- Mo₂S₅Se₃Sn₂ in Cm: HSE06+D3 theoretical smallest valence-to-conduction band gap at the same k-point 1.019 eV
- AgCuSi₂Sr in I4̄m2: r2SCAN+rVV10+SOC density of states within about 0.4 eV of the Fermi energy 0.308 states/eV per atom
- Cl₂H₄MnOS in C2: LDA+U largest on-site spin moment 4.188 μ_B
- NbSnS4 in C2/m, sheet, 2 layers: r2SCAN+D3(BJ) electron work function 5.75 eV
- Cu3SbS4 in Pmn21, Te substituting for S (site 3 of 3), 1 in 16: HISS density of states within about 0.4 eV of the Fermi energy 0.009 states/eV per atom
- Ag₂CuTaTe₄ in P4̄2m, point defect Cd_Cu, sublattice concentration 1/4: vdW-DF3-opt2 (remark: doubtful: it includes the strain energy of another functional's geometry) substitutional energy 1.00 eV
- Al₁₂Co (0 0 1) in Im3̄, t_film = 11.1 Å: optPBE-vdW (remark: doubtful: it includes the strain energy of another functional's geometry) specific surface energy 0.96 J/m²
- germanium diselenide in I4̄2d: HSE06 theoretical widest gap in the density of states around E_F 2.567 eV, theoretical E_LUMO − E_HOMO 2.567 eV; vs lab value: GeSe2 (amorphous): optical gap = 2.24 eV (298 K, approximate)
- Ge₂Hf₂Ti in C2/m: MACE-MPA-0 (machine-learned potential) volume per atom 18.2 Å³ per atom
- CuNiSi₂Zr (1 0 0) in I4̄m2, t_film = 7.4 Å: r2SCAN+rVV10 density of states within about 0.2 eV of the Fermi energy 0.578 states/eV per atom
- AgCrTi₂ (1 1 0) in P4/mmm, t_film = 8.5 Å: PBEsol electron work function 4.29 eV
- Rh₅V (0 1 0) in Cmmm, t_film = 11.2 Å: PBEsol electron work function 4.83 eV